Compound; System; Theory; Remark; Result
V_O near the a-ZrO2/a-Al2O3 interface; 0.9 Å into the amorphous Al2O3 from interface 1, total charge +2, reaction: H in the O vacancy + H on a nearby anion → the vacancy + H2; r²SCAN + harmonic transition-state theory; "one path at one site in one model; only H's modes are counted; no tunnelling; not checked against measurements"; "H/D KIE for the forward step at 125 °C 4.0; H/D KIE for the forward step at 400 °C 2.4"
V_O defect in the vicinity of the interface between Al2O3 and the As-terminated (001) surface of GaAs; 5.9 Å into the amorphous Al2O3 from interface 1, the upper As-terminated (001) face of GaAs against Al2O3, total charge +1, reaction: H in the O vacancy → the vacancy + H on a nearby anion; r²SCAN + harmonic transition-state theory; "one path at one site in one model; may include a change elsewhere in the stack; only H's modes are counted; no tunnelling; not checked against measurements"; "H/D KIE for the forward step at 125 °C 1.8; H/D KIE for the forward step at 400 °C 1.6"
HfO2/SiO2 on Si(110); Si dangling bond (backed by three Si, a centre of the Pb family) near the interface, 0.8 Å into the Si from interface 4, the lower (110) face of Si against SiO2, total charge 0, reaction: Si• + H2 → Si-H + H; r²SCAN + harmonic transition-state theory; "one path at one site in one model; the released atom ends up bonded, not free; only H's modes are counted; no tunnelling; the same calculation in HSE06 missed its lab check"; "H/D KIE for the forward step at 125 °C 4.2; H/D KIE for the forward step at 400 °C 2.8; deuterium kinetic isotope effect (k_H/k_D) for the backward reaction at 125 °C 4.4; deuterium kinetic isotope effect (k_H/k_D) for the backward reaction at 400 °C 2.4"
a Si dangling bond (backed by two Si and one O) near the interface of HfO2 on Si(001); 0.6 Å into the Si from interface 2, the lower (001) face of Si against HfO2, total charge -1, reaction: Si-H → bare Si + H in a nearby bond; r²SCAN + harmonic transition-state theory; "one path at one site in one model; a carrier stays in the bands, so the reacting atoms have another charge; only H's modes are counted; no tunnelling; the same calculation in HSE06 missed its lab check"; "H/D KIE for the forward step at 125 °C 1.8; H/D KIE for the forward step at 400 °C 1.6; deuterium kinetic isotope effect (k_H/k_D) for the backward reaction at 125 °C 1.7; deuterium kinetic isotope effect (k_H/k_D) for the backward reaction at 400 °C 1.5"
SiO2 on Si(001); Si dangling bond (backed by three Si, a centre of the Pb family) near the interface, 0.9 Å into the Si from interface 1, total charge 0, reaction: Si-F + H2O → Si-OH + HF; r²SCAN + harmonic transition-state theory; "one path at one site in one model; the reactants have a lower arrangement; only H's modes are counted, with one too many at the saddle; no tunnelling; not checked against measurements"; "H/D KIE for the forward step at 125 °C 2.4; H/D KIE for the forward step at 400 °C 1.6"